First-principles data

monoclinic hafnium dioxide [P21/c], lanthanum-yttrium pair (LaHf–YHf), charge -1, spin 1/2, about C1 symmetry, nucleus: O with 1 O at 2.13 Å, 3 Hf at 2.20 to 2.21 Å and 1 Y at 2.46 Å, 2.13 Å from the atom with the most spin by r²SCAN on HSE06 geometries (remark: this charge is never the stable one) => oxygen-17 quadrupole coupling constant (QCC) -5.51 MHz, Voronoi spin population of the atom 0.370 electrons